formula, system, theory, remark, ΔrH(298 K) [eV]
"balanced reaction 5 MoOCl4 + 8 SiH4 → Mo5Si3 + 5 SiCl4 + 11 H2 + 5 H2O (solid Mo5Si3, all other species gaseous)", -, ωB97M-V with measured sublimation enthalpies and rev-vdW-DF2's formation energy of the solid, this method missed its lab check, -25.96
the reaction Pt(acac)2(g) + 8 O2(g) → Pt(s) + 10 CO2(g) + 7 H2(g), acac: acetylacetonate, ωB97M-V with measured sublimation enthalpies, this method missed its lab check, -33.60
reaction Mo(N(CH3)2)4(g) + 6 SiH2I2(g) → MoSi2(s) + 4 SiHI3(g) + 4 CH3NCH2(g) + 6 H2(g), -, ωB97M(2) with measured sublimation enthalpies and rev-vdW-DF2's formation energy of the solid, the same calculation in ωB97M-V missed its lab check, 0.52
reaction WH2Cp2(g) + 5 N2H4(g) → W(s) + 10 HCN(g) + 11 H2(g), -, CCSD(T) with measured sublimation enthalpies, -, 5.73
reaction Ru(CH2CHCHCH2)(CO)3(g) + 0.6136 chd(g) → Ru(s) + 21/22 C6H6(g) + 19/22 CH2CHCHCH2(g) + 3/2 CO2(g), "chd: 1,3-cyclohexadiene", ωB97M-V with measured sublimation enthalpies, this method missed its lab check, -1.42
reaction Ir(Me-amd)(CO)2(g) + 1/2 O3(g) → Ir(s) + CH3NC(CH3)NCH2(g) + 2 CO(g) + 1/2 O2(g) + 1/2 H2O(g), "Me-amd: N,N'-dimethylacetamidinate", CCSD(T) with measured sublimation enthalpies, -, -0.03
the reaction ScCp2Cl(g) + 10 SiHCl3(g) → ScSi(s) + 6 SiCl4(g) + 3 SiCl2(g) + 5 C2H2(g) + 9/2 H2(g) + HCl(g), -, ωB97M-V with measured sublimation enthalpies and rev-vdW-DF2's formation energy of the solid, this method missed its lab check, 16.73
reaction 2 NiCp2(g) + 3/2 [AlCl3]2(g) + 13/2 H2(g) → Ni2Al3(s) + 4 CpH(g) + 9 HCl(g), -, CCSD(T) with measured sublimation enthalpies and rev-vdW-DF2's formation energy of the solid, -, 8.01
"balanced reaction 5 Ti(CH3)Cl3 + 11 Si2H6 → Ti5Si3 + 15 SiH3Cl + 4 SiH4 + 5 CH4 (solid Ti5Si3, all other species gaseous)", -, ωB97M(2) with measured sublimation enthalpies and rev-vdW-DF2's formation energy of the solid, the same calculation in ωB97M-V missed its lab check, -8.19